crystal; space group; system; theory; remark; result
the reaction Mo((CH3)3CN)2(N(CH3)2)(NH2)* → Mo((CH3)3CN)2(HN(CH3)2)(NH)* on Mo/N-terminated β-Mo2N(001); -; -; harmonic transition-state theory on rev-vdW-DF2; this method missed its lab check on barriers; log10 of the backward rate constant in s⁻¹ (300 °C) 9.1
acac* → CH3CCHC(CH3)O* + O* step on the Co/Si-terminated (110) facet of CoSi2; -; acac: acetylacetonate; harmonic transition-state theory on optB88-vdW//rev-vdW-DF2; the same calculation in rev-vdW-DF2 missed its lab check on barriers; "log10 of the forward rate constant in s⁻¹ (200 °C) 7.2; log10 of the forward rate constant in s⁻¹ (300 °C) 8.2; log10 of the forward rate constant in s⁻¹ (400 °C) 8.9; log10 of the backward rate constant in s⁻¹ (300 °C, per site at unit coverages) -3.4"
amorphous InGaZnO_x (In/Ga/Zn molar ratio 2/1/2); -; "O atom (of a hydroxyl; neighbours Ga at 2.10 Å (which has 5 O), Zn at 2.14 Å (5 O), In at 2.19 Å (6 O); H at 0.971 Å; 0.97 Å from the defect) at interstitial H (charge -1; as a hydroxyl; nearest metals Ga at 2.3 Å, Ga at 2.5 Å, Ga at 2.6 Å, Zn at 2.6 Å and In at 2.6 Å)"; r2SCAN meta-GGA; "such values missed their lab check; a learned potential made the glass; metals trap two of the electrons, and in HSE06 such forms are almost never as stable as charge +1; includes a lasting rearrangement of the glass"; "quadrupole coupling C_Q of ¹⁷O -5.97 MHz; field-gradient asymmetry η 0.50"
h-BN; P63/mmc; N on B's site next to interstitial H, at the measured lattice, charge 0, spin 1/2, about Cs symmetry; HSE06 hybrid DFT; -; "net spin on all the B atoms 0.14 electrons; net spin on all the H atoms 0.01 electrons; net spin on all the N atoms 0.85 electrons"
Mo_i in amorphous MgSiO3; -; in charge state +4, E_F = (E_VBM + E_CBM)/2, averaged over the most favourable site per cell; r²SCAN+rVV10 on r²SCAN geometries; "not checked against measurements; a learned potential made the glass"; "solution energy (against bulk Mo) 4.47 eV; solution energy (against a free Mo atom) -1.52 eV"
bixbyite Sc2O3; -; manganese interstitial migration, path: the lowest for long-range travel, charge +3; HSE06 hybrid DFT; "a rival form or path lies close; the supercell may bias an open shell's anisotropy; not checked against measurements"; "lowest principal value of the saddle's elastic dipole less the ground state's orientation average (positive if it expands the crystal) -3.2 eV; middle principal value of the saddle's elastic dipole less the ground state's orientation average (positive if it expands the crystal) 5.0 eV; highest principal value of the saddle's elastic dipole less the ground state's orientation average (positive if it expands the crystal) 17.7 eV"
interstitial H in non-crystalline In-Si oxide of metal ratio In:Si = 14:1; -; sample #5, 152 atoms; r2SCAN meta-GGA; "a learned potential made the glass; not checked against measurements"; "mean energy over all O sites, relative to the most stable form found (charge +1) 0.98 eV; standard deviation of the energy over all O sites (charge +1) 0.43 eV"
amorphous In-Ga-Zn oxide (In:Ga:Zn = 2:3:1); -; O atom (neighbours Ga at 1.96 Å (which has 5 O), In at 2.05 Å (5 O), In at 2.09 Å (6 O)), defect-free, quenched sample 2, 1 eV broadening, energy scale calibrated to ZnO's measured peak; r²SCAN with half a core hole; "such values missed their lab check; a learned potential made the glass"; "onset of the O K-edge absorption (where the cross-section reaches 0.25 Mb) 531.30 eV; centroid of the O K-edge absorption (over 528 to 548 eV) 538.84 eV; peak energy of the O K-edge absorption (1st of 4 peaks) 532.6 eV; peak energy of the O K-edge absorption (2nd of 4 peaks) 537.5 eV; peak energy of the O K-edge absorption (3rd of 4 peaks) 540.0 eV; peak energy of the O K-edge absorption (4th of 4 peaks) 545.8 eV"